α-Al2O3 in R-3c, Ga–Mg complex (Ga_Al–Mg_Al), charge +2, spin 3/2, about C1 symmetry, nucleus: O with 4 Al at 1.87 to 2.02 Å, 4.59 Å from the atom with the most spin by DD-PBE0 on HSE06 geometries => ¹⁷O A_iso -6.86 MHz, A_dip(¹⁷O) (A∥ = A_iso + 2A_dip) -6.52 MHz, ¹⁷O quadrupolar coupling constant CQ -0.99 MHz, site spin magnetisation (Voronoi-cell integration) 0.108 electrons
baddeleyite (ZrO2), Zn replacing Zr, charge -1, spin 1/2, about C1 symmetry, nucleus: O with 2 Zr at 2.08 to 2.13 Å and 1 O at 2.39 Å, with the most spin by r²SCAN on HSE06 geometries (remark: this charge is never the stable one; in a test radical the isotropic part was over 25% off the all-electron value) => ¹⁷O A_iso -83.9 MHz, A_dip(¹⁷O) (A∥ = A_iso + 2A_dip) -107 MHz
cubic Y2O3 in Ia-3, Hf–vacancy complex (Hf_Y–V_Y), charge -1, spin 1/2, on the Y site with 6 O at a mean 2.28 Å and the Y site with 6 O at a mean 2.28 Å, about C1 symmetry, nucleus: O with 4 Y at 2.26 to 2.33 Å, 2.79 Å from the atom with the most spin by DD-PBE0 on HSE06 geometries (remark: this charge is never the stable one) => ¹⁷O A_iso -6.21 MHz, A_dip(¹⁷O) (A∥ = A_iso + 2A_dip) -6.80 MHz, ¹⁷O quadrupolar coupling constant CQ -1.23 MHz, site spin magnetisation (Voronoi-cell integration) 0.037 electrons
rutile SnO2, Tc replacing Sn, charge +2, spin 1/2, about D2h symmetry, nucleus: O with 3 Sn at 2.05 to 2.07 Å, 3.62 Å from the atom with the most spin, mean of 4 alike by HSE06 hybrid DFT => ¹⁷O A_iso -1.02 MHz, A_dip(¹⁷O) (A∥ = A_iso + 2A_dip) -0.41 MHz, ¹⁷O quadrupolar coupling constant CQ 6.74 MHz, quadrupole asymmetry parameter 0.07, site spin magnetisation (Voronoi-cell integration) 0.001 electrons
quartz (SiO2) in P3_221, Ge–Mg complex (Ge_Si–Mg_Si), charge -1, spin 1/2, about C1 symmetry, nucleus: O with 1 Si at 1.61 Å and 1 Ge at 1.74 Å, 2.86 Å from the atom with the most spin by DD-PBE0 on HSE06 geometries (remark: HSE06, which gave the structure, may spread the hole too far) => ¹⁷O A_iso -0.94 MHz, A_dip(¹⁷O) (A∥ = A_iso + 2A_dip) -4.24 MHz, ¹⁷O quadrupolar coupling constant CQ -6.87 MHz, site spin magnetisation (Voronoi-cell integration) 0.020 electrons
monoclinic HfO2 in P21/c, Si on Hf's site next to interstitial N, charge +2, spin 1/2, about C1 symmetry, nucleus: O with 1 N at 1.32 Å and 3 Hf at 2.26 to 2.74 Å, 1.32 Å from the atom with the most spin by HSE06 hybrid DFT => ¹⁷O A_iso -15.6 MHz, A_dip(¹⁷O) (A∥ = A_iso + 2A_dip) -23.6 MHz, ¹⁷O quadrupolar coupling constant CQ -13.3 MHz, quadrupole asymmetry parameter 0.30, site spin magnetisation (Voronoi-cell integration) 0.125 electrons, PAW-sphere s spin population of the atom 0.002 electrons
ZnO, Ir replacing Zn, charge 0, spin 3/2, about C3v symmetry, nucleus: O with 4 Zn at 1.96 to 1.98 Å, 5.02 Å from the atom with the most spin, mean of 6 alike by PBEsol on HSE06 geometries => ¹⁷O A_iso -2.47 MHz, A_dip(¹⁷O) (A∥ = A_iso + 2A_dip) -0.22 MHz, site spin magnetisation (Voronoi-cell integration) 0.005 electrons
hexagonal La2O3 in P-3m1, Ge–O complex (Ge_La–O_i), charge +2, spin 1/2, about C1 symmetry, nucleus: O with 1 O at 1.32 Å and 3 La at 2.58 to 3.27 Å, part of the defect and with the most spin by PBEsol on HSE06 geometries => ¹⁷O A_iso -19.6 MHz, A_dip(¹⁷O) (A∥ = A_iso + 2A_dip) -78.1 MHz, ¹⁷O quadrupolar coupling constant CQ 14.6 MHz, site spin magnetisation (Voronoi-cell integration) 0.451 electrons
HfZrO4 in Pc, Ta–Y complex (Ta_Hf–Y_Hf), polar orthorhombic phase, Hf and Zr in alternate (001) planes, charge +1, spin 1/2, about C1 symmetry, nucleus: O with 2 Hf at 2.12 to 2.21 Å, 1 Zr at 2.28 Å and 1 O at 2.33 Å, with the most spin by r²SCAN on HSE06 geometries (remark: a lower, rearranged state exists; in a test radical the isotropic part was over 25% off the all-electron value) => ¹⁷O A_iso -76.8 MHz, A_dip(¹⁷O) (A∥ = A_iso + 2A_dip) -80.2 MHz
tetragonal SrTiO3 in I4/mcm, Ag replacing Ti, charge 0, spin 1/2, about C1 symmetry, nucleus: O with 1 Ti at 1.85 Å, 1 Ag at 2.11 Å and 2 Sr at 2.58 to 2.64 Å, 2.11 Å from the atom with the most spin by HSE06 hybrid DFT (remark: this charge is never the stable one; some of the distortion may be the host's own) => ¹⁷O A_iso -84.0 MHz, A_dip(¹⁷O) (A∥ = A_iso + 2A_dip) -30.6 MHz, ¹⁷O quadrupolar coupling constant CQ -4.49 MHz, quadrupole asymmetry parameter 0.05, site spin magnetisation (Voronoi-cell integration) 0.186 electrons, PAW-sphere s spin population of the atom 0.011 electrons
hafnon (HfSiO4), La–H complex (La_Hf–H_i), charge +2, spin 1, about C1 symmetry, nucleus: O with 1 Si at 1.64 Å and 1 Hf at 2.07 Å, 6.67 Å from the atom with the most spin by PBEsol on HSE06 geometries (remark: the defect's images may have set the spin's place) => ¹⁷O A_iso -19.8 MHz, A_dip(¹⁷O) (A∥ = A_iso + 2A_dip) -34.1 MHz, ¹⁷O quadrupolar coupling constant CQ -6.16 MHz, site spin magnetisation (Voronoi-cell integration) 0.427 electrons
beta-Ga2O3 in C2/m, Al on Ga's site next to Fe on Ga's site, charge +1, spin 2, on the Ga site with 6 O at a mean 2.00 Å and the Ga site with 6 O at a mean 2.00 Å, about C1 symmetry, nucleus: O with 1 Fe at 1.86 Å, 1 Ga at 1.90 Å and 1 Al at 1.99 Å, 1.86 Å from the atom with the most spin by PBEsol on HSE06 geometries (remark: the ground state is unsure) => ¹⁷O A_iso -7.42 MHz, A_dip(¹⁷O) (A∥ = A_iso + 2A_dip) 2.64 MHz, site spin magnetisation (Voronoi-cell integration) 0.151 electrons
alpha-quartz GeO2 in P3_121, H–H complex (H_i–H_i), charge +1, spin 1/2, about C1 symmetry, nucleus: O with 2 Ge at 1.75 to 1.79 Å, 1.79 Å from the atom with the most spin by PBEsol on HSE06 geometries (remark: this charge is never the stable one) => ¹⁷O A_iso -53.2 MHz, A_dip(¹⁷O) (A∥ = A_iso + 2A_dip) -30.6 MHz, ¹⁷O quadrupolar coupling constant CQ 6.35 MHz, site spin magnetisation (Voronoi-cell integration) 0.182 electrons
anatase (TiO2), Al–F complex (Al_Ti–F_O), charge +1, spin 1/2, about C1 symmetry, nucleus: O with 3 Ti at 1.92 to 1.99 Å, 2.73 Å from the atom with the most spin by DD-PBE0 on HSE06 geometries (remark: a lower, rearranged state exists) => ¹⁷O A_iso -7.81 MHz, A_dip(¹⁷O) (A∥ = A_iso + 2A_dip) -7.06 MHz, ¹⁷O quadrupolar coupling constant CQ -1.11 MHz, site spin magnetisation (Voronoi-cell integration) 0.041 electrons
bixbyite In2O3 in Ia-3, Ge–Zn complex (Ge_In–Zn_In), charge +1, spin 1/2, on the In site with 6 O at a mean 2.18 Å and the In site with 6 O at a mean 2.19 Å, about C1 symmetry, nucleus: O with 1 Zn at 2.19 Å and 3 In at 2.26 to 2.43 Å, with the most spin by r²SCAN on HSE06 geometries (remark: a lower, rearranged state exists; in a test radical the isotropic part was over 25% off the all-electron value) => ¹⁷O A_iso -76.1 MHz, A_dip(¹⁷O) (A∥ = A_iso + 2A_dip) -82.3 MHz
zircon (ZrSiO4), Al–H complex (Al_Si–H_i), charge -1, spin 1/2, about C1 symmetry, nucleus: O with 1 Si at 1.61 Å and 2 Zr at 2.21 to 2.22 Å, 2.22 Å from the atom with the most spin by DD-PBE0 on HSE06 geometries (remark: this charge is never the stable one) => ¹⁷O A_iso 5.91 MHz, A_dip(¹⁷O) (A∥ = A_iso + 2A_dip) -1.55 MHz, site spin magnetisation (Voronoi-cell integration) 0.034 electrons